DFT results

Q: What does HSE06 hybrid DFT give for the point defect W_{i} in Si (charge +1, spin 1/2, about C3v symmetry, nucleus: Si with 4 Si at 2.34 to 2.38 Å and 1 W at 2.50 Å, 2.5 Å from the atom with the most spin) (remark: sensitive to the k-mesh)?
A: The local spin population from Voronoi analysis is 0.009 electrons, the s-projected spin magnetization within the atom's PAW sphere is -0.005 electrons, the spin-up minus spin-down p occupation in the atom's PAW sphere is -0.017 electrons and the Nd↑ − Nd↓ in the atom's PAW sphere is 0.015 electrons.

Task: estimate the PBEsol on HSE06 geometries result for the point defect N_{i} in 3C-SiC (space group #216) (3C polytype, charge +2, spin 1/2, about C2v symmetry, nucleus: Si with 3 C at 1.83 to 1.86 Å and 1 N at 1.85 Å, 1.85 Å from the atom with the most spin, mean of 2 alike).
Answer: local spin population from Voronoi analysis 0.003 electrons